Computed values

SrCu3O4 in Cmmm, -1.5% uniaxial strain along [010], other dimensions held
functional: MACE-MPA-0 (machine-learned potential)
lowest optical phonon at the zone centre (negative if imaginary): 86.70 cm⁻¹

Cs2CaCl2I2 in I4/mmm
functional: OFR2
volume: 39.1 Å³/atom